First-principles data

| compound | symmetry | case | functional | calculated band gap [eV] | measured |
|---|---|---|---|---|---|
| In3Ga3S2Se4 | Cm | -2.25% biaxial strain in the (001) plane | PBE+D3(BJ) | 0.50 | - |
| SnGe$_{3}$O$_{4}$ | Pm | - | rev-vdW-DF2 | 1.01 | - |
| ZrSi$_{2}$N$_{4}$ | P2$_{1}$/m | - | HSE06@PBE | 3.30 | - |
| rhombohedral BaTiO3 | R3m | - | PBEsol+U | 2.51 | BaTiO3 (tetragonal perovskite): band gap = 3.2 eV (approximate value) |
| Li$_{2}$SrCdSb$_{2}$ | Pmc2$_{1}$ | - | PBEsol | 0.42 | - |
| Mg$_{3}$CdO$_{4}$ | Pm$\bar{3}$m | - | WC | 1.06 | - |
| SrCaNCl | R3m | (0001) in-plane biaxial strain of +3.6% | HSE06@PBE | 3.11 | - |
| MnZn | Pm-3m | +1% biaxial strain in the (110) plane | PBE | 0.00 | - |
| HfSnSi$_{2}$O$_{8}$ | Immm | - | r2SCAN | 3.40 | - |
| Hf$_{2}$TaTiO$_{8}$ | Pmm2 | - | r2SCAN | 0.00 | - |
| MgZnO$_{2}$ | Pmma | (100) in-plane biaxial strain of +2% | LDA | 1.34 | Mg0.5Zn0.5O (alloy): band gap = 4.5 eV (film, metastable solid solution) |
| sodium manganese dioxide (NaMnO$_{2}$) | P$\bar{1}$ | -3.6% equibiaxial strain in (001), other strain components zero | LDA | 1.20 | - |
| K$_{2}$NiCl$_{4}$ | P4/mmm | - | HSE06 | 3.45 | - |
| VWN$_{2}$ | Pmm2 | at 5 GPa | PBE | 0.00 | - |
| YCI | - | 2D slab, uniaxially strained by +2.25% along a shortest lattice vector, transverse dimensions unchanged | PBEsol | 0.00 | - |
| K$_{2}$BaSnO$_{4}$ | C2/m | (100) in-plane biaxial strain of +1.2% | PBEsol | 1.62 | - |